Co (P63/mmc), free-standing 0.98 nm diameter [2-1-10] nanowire, 18 atoms per repeat
functional: PBEsol
remark: a lower magnetic state may have been missed
Fermi-level DOS per atom: 0.939 states/(eV atom)